Task: estimate the DFT-r2SCAN result for tetragonal LiZn$_{2}$AlSe$_{4}$ in No. 82.
Answer: elastic Debye temperature 281.7 K

Q: What does optPBE-vdW give for Ti2WAl in P4/mmm?
A: The elastic Debye temperature is 390.4 K.